Computed values

Y5SbBi4 (space group Immm, #71), neutral Bi vacancy (V_{Bi}) (site 2 of 2), 30-atom cell, chemical potentials of the pure elements; HSE (remark: doubtful: it includes the strain energy of another functional's geometry); defect formation energy: 3.15 eV
BaRh2Sn (space group P63/mmc), (10-10) surface, 3.9 Å film; GGA-PBEsol; E_surf: 1.26 J m⁻²
NbWS3Se, neutral Se-on-S antisite (Se_{S}) (site 2 of 3) in a sheet, supercell of 36 atoms; r²SCAN (remark: doubtful); WF: 5.94 eV
ordered Al0.5In0.25Ga0.25P0.75Sb0.25 (space group Amm2, #38); HSE; S-wave velocity of the polycrystalline material: 3.258 km/s; θD from the mean sound velocity: 375.3 K
V2Sn3S10 (space group C2/m, #12); HSE06+D3(BJ) (remark: doubtful); theoretical band gap: 0.21 eV
Mo3CoNi2Si3 (space group Imm2, #44); LDA; density of electronic states g(E) within roughly 0.2 eV on either side of the Fermi level: 0.862 states/eV per atom
LuCuO2 (space group R-3m, #166), (11-20) slab, slab thickness = 3.4 Å; r²SCAN+rVV10; VBM depth below vacuum: 4.95 eV
MgAgCu2 (space group I4/mmm, #139), (100) slab, slab thickness = 9.6 Å; SCAN+rVV10 (remark: doubtful: it includes the strain energy of another functional's geometry); E_surf: 1.38 J m⁻²
Rb2Li4Ac2BiSb3 (space group Cm, #8); r²SCAN; harmonic mean of the directional hole effective masses: 0.298 m₀; shear modulus (VRH average): 19.94 GPa; polycrystalline Young's modulus (Hill): 47.22 GPa; ΔH_mix relative to RbLi2AcBi2 (P-3m1) and RbLi2AcSb2 (P-3m1): 0.652 meV per atom; Poisson's ratio (Hill): 0.184; speed of sound (longitudinal, polycrystalline): 3.146 km/s
Mg3PtAu2 (space group P4/mmm, #123), (101) slab, slab thickness = 9.1 Å; GGA-PBEsol; WF: 3.90 eV
Ga2Al2NP3 (space group Pm, #6), Sn replacing Al (Sn_{Al}) (site 1 of 4), 1/8 substitution; r²SCAN; ΔE_sub: 2.41 eV
BaMg4In8 (space group C2/m, #12), neutral H interstitial (H_{i}), supercell of 26 atoms; GGA-PBEsol; density of electronic states g(E) within roughly 0.4 eV on either side of the Fermi level: 0.383 states/eV per atom
C40 tungsten silicide, vanadium replacing Si, 1/18 substitution; optB86b-vdW (remark: doubtful: it includes the strain energy of another functional's geometry); ΔE_sub: 0.79 eV
ordered Hf0.5Zr0.5TiAs (space group I4mm, #107), (100) slab, slab thickness = 3.7 Å; HISS; WF: 3.72 eV
CsClF6 (space group R-3m, #166), (11-20) slab, slab thickness = 14.3 Å; HSE; theoretical band gap: 4.10 eV
Ba2CuWO6 (space group I4/mmm, #139), neutral Ba vacancy (V_{Ba}), supercell of 30 atoms; r²SCAN (remark: doubtful: the moment doesn't fit the electron count, so bands are partly filled on this k-mesh); M_tot per cell: 4.639 μ_B; maximum atom-resolved spin moment: 0.912 μ_B